DFT results

## K2AgVS4 in Fddd
revPBE results
theoretical E_g: 1.4 eV

## zinc-blende aluminum nitride
LDA results
theoretical E_g: 3.2 eV
observed: band gap = 5.34 eV (zinc blende, indirect)

## ordered CdSe0.75S0.25 in P-43m
SCAN results
theoretical E_g: 1.0 eV

## ThPdSn (110) surface in F-43m, t_film = 14.2 Å
PBEsol results
theoretical E_g: 0.0 eV